Computed values

| crystal | symmetry | functional | remark | formation enthalpy [eV atom⁻¹] |
|---|---|---|---|---|
| rhombohedral Ba3In4O9 | #148 | r²SCAN+rVV10 | doubtful: it includes the strain energy of another functional's geometry | -2.34 |